DFT results

Within PBEsol on rescaled r2SCAN geometries, a free-standing 0.59 nm thick (101) film of MoSi2 (I4/mmm, #139) (6 atomic planes, both sides ending in Si 0.99 Å above the adjacent Mo plane as cut, ordered O overlayer adsorbed on the upper side at 7.4 atoms nm⁻², current in the [1-1-1] direction at 300 K) (remark: not checked against measurements) is found to have a ballistic conductance per width (Fermi level shifted by -0.2 eV) of 3.53 G₀/nm, a ballistic conductance per width (Fermi level shifted by -0.1 eV) of 4.70 G₀/nm, a ballistic conductance per width (Fermi level shifted by +0.1 eV) of 2.83 G₀/nm and a ballistic conductance per width (Fermi level shifted by +0.2 eV) of 2.92 G₀/nm.
near-interfacial H_i defect in an a-Al2O3/a-InGa3Zn2O8 stack (within amorphous InGa3Zn2O8, 0.6 Å off interface 1, attached to 1 O in charge state q = +1, to 1 Zn in charge state q = -1) was studied in HSE (remark: one site in one model; its depth differs with its charge; this method missed its lab check), where its effective correlation energy U (charge 0) equals -4.03 eV.
the gas-phase reaction SiI2 → SiI + I was studied in ωB97M(2)//PBE0-D3(BJ), where its reaction enthalpy at 298 K equals 273.3 kJ/mol.
a free pair of neutral silicon and arsenic atoms (putative electronic ground state) was studied in scalar-relativistic r2SCAN, where its highest occupied orbital energy (1.8 Å apart) equals -6.60 eV and its highest occupied orbital energy (2 Å apart) equals -6.20 eV.
BCl3 on OH/H-terminated Ge(100)-(2×1), one of each per dimer, with the OH groups all on one side of the dimer row (coverage 0.78 per nm², reacted: split into BOHCl2 (with OH from the surface, unbound) and Cl (on Ge), 1 B-Cl bond opened) was studied in r2SCAN+rVV10 (remark: not checked against measurements; other products may be lower), where its reactive adsorption energy from the gas (negative if exothermic) equals -1.83 eV.
the reaction Ni(dmap)2(g) + SiH2Cl2(g) → NiSi(s) + 2 CH3N(CH3)CH2C(CH3)O(g) + H2(g) + 2 HCl(g) (dmap: 1-dimethylamino-2-propoxide) was studied in ωB97M-V with measured sublimation enthalpies and rev-vdW-DF2's formation energy of the solid (remark: this method missed its lab check), where its reaction enthalpy at 298 K equals 1.09 eV.
Within HSE, a Ga dangling bond (backed by two As and one O) with added H near the interface of Al2O3 on cation-terminated In0.5Ga0.5As(001) (In0.5Ga0.5As side of interface 2 with Al2O3 (lower In0.5Ga0.5As(001) face, cation-terminated), distance 0.3 Å) (remark: one site in one model; a lower structure may be missing; not checked against measurements) is found to have a passivation reaction energy (negative if exothermic) exchanging atoms with H2 molecules (Fermi level at mid-gap of In0.5Ga0.5As) of 0.19 eV.
Within r2SCAN-D4//ωB97X-D3(BJ), gaseous TeOCl2 (name: dichlorooxotellurium) (remark: this method's mean absolute error is over its lab check's limit) is found to have an adiabatic electron affinity of 2.79 eV.
SiH2Cl2 + Si2H6 → SiH3SiHCl2 + SiH4 (silylation, gas phase) was studied in ωB97X-D3(BJ), where its Si-H distance (reacting bond in the first reactant) equals 1.47 Å, its Si-H Mayer bond order (reacting bond in the first reactant) equals 0.94, its Hirshfeld charge on the Si in the first reactant equals 0.35 e, its Si-Si distance (reacting bond in the second reactant) equals 2.33 Å, its Si-Si Mayer bond order (reacting bond in the second reactant) equals 0.95 and its Hirshfeld charge on the Si at the reaction site in the second reactant equals 0.2 e.
Within r2SCAN+rVV10 on rev-vdW-DF2 geometries, an ordered monolayer of the sulfonic acid C8H18O3S (R-SO3H → RSO3* + H*, R = octyl, H* on a surface anion) on bare α-Al2O3(0001) (remark: this kind of calculation missed its lab check) is found to have a packing density with the lowest energy per molecule (out of 2.56, 3.41 and 5.11) of 3.41 molecules/nm².
The 28 In atoms in amorphous 2:2:1 indium-gallium-zinc oxide (pristine structure from quench run 2) was studied in r²SCAN (remark: not checked against measurements; a learned potential made the glass), where its mean initial-state In 1s binding-energy shift (of the 14 bonded to 5 O, relative to the mean of all) equals 0.12 eV and its mean initial-state In 1s binding-energy shift (of the 11 bonded to 6 O, relative to the mean of all) equals -0.16 eV.
atomic H on the Al/Ir-terminated IrAl(110) surface (2.0 H atoms/nm², most stable site) was studied in rev-vdW-DF2, where its height of H above the clean surface's top atoms equals 1.44 Å, its distance from H to the nearest Ir equals 1.63 Å and its Bader charge of H equals -0.10 e.
Within r2SCAN+rVV10, Te-alloyed polar Pca2₁ Hf0.5Zr0.5O2 with Te on 12.5% of cation sites (fully relaxed Hf14Zr14Te4O64 supercell, one special quasi-random structure) is found to have a mean Bader charge of Te of 2.47 e, a mean Bader charge of Hf of 2.73 e, a mean Bader charge of Zr of 2.69 e and a mean Bader charge of O of -1.34 e.
GaMe2(OiPr) adsorbed on bare Cu(111) (coverage 0.67 per nm², intact) was studied in vdW-DF2 (remark: the same calculation in r2SCAN+rVV10 missed its lab check; counts from the monomer, though the vapour can be largely dimers), where its adsorption energy (negative if bound) equals -0.80 eV.
interstitial O in amorphous In-Ga-Zn oxide (In:Ga:Zn = 1:3:2) (at a site where it rests at charge 0 as a peroxide ion, with O bonded to Ga at 1.87 Å, Zn at 2.03 Å, and O bonded to Zn at 2.13 Å, In at 2.20 Å) was studied in r²SCAN (remark: a learned potential made the glass; not checked against measurements, and a related check on crystals missed; one site in one model; includes a lasting rearrangement of the glass), where its transition level above valence band (0/-2) equals 0.76 eV.
Within r2SCAN ΔSCF on r2SCAN+rVV10 geometries, an O atom (in O4Ru; bonded to Ru, and to Si of the surface) of reacted RuO4 (turned into CH3O4Ru (with CH3 from the slab, on Si)) on α-cristobalite SiO2(101) with 2.4 OSiMe3 and 2.4 OH per nm² (coverage 0.61 per nm²) (remark: its lab check passed, but had no case like this; one of several forms of this termination; other products may be lower) is found to have a core-level O 1s binding energy (from the vacuum level of the adsorbate-free surface, calibrated to one measured line) of 536.44 eV, a core-level O 1s binding-energy shift (relative to the substrate's own line) of -0.82 eV, an initial-state part of the O 1s shift (relative to the substrate's own line) of 0.34 eV and a final-state (screening) part of the O 1s shift (relative to the substrate's own line) of -1.16 eV.